According to GW (G₀W₀@HSE06), TeS2 (tellurium disulfide) (space group P-3m1) has a calculated VBM–CBM gap of 0.66 eV.

According to DFT-HSE06, NaAgCdSiTe4 (space group I-4) (cell parameters taken from NaAgZnSiTe4) has a calculated VBM–CBM gap of 2.16 eV.

At the PBE0 level, Ge4SSe2Te (space group R3m) shows a calculated VBM–CBM gap of 1.06 eV.

At the DFT (LDA) level, Sc2InN3 (space group Immm) (-1.6% biaxial strain in the (010) plane) shows a calculated VBM–CBM gap of 1.04 eV.

At the DFT-HSE06 level, TiAu4Zn3 (space group P4/mmm) shows a calculated VBM–CBM gap of 0.00 eV.

According to BEEF-vdW, KAcSeTe (space group R3m) has a calculated VBM–CBM gap of 2.14 eV.

At the DFT-HSE06 level, CoIn (space group Pm-3m) shows a calculated VBM–CBM gap of 0.00 eV.

According to r2SCAN+rVV10, MoF2Cl2 (space group P2/c) (at 4.5 GPa) has a calculated VBM–CBM gap of 0.35 eV.